Computed values

* WSSe, sheet: PET-OMat-S (machine-learned potential) average in-plane Young's modulus of the sheet 117.5 N/m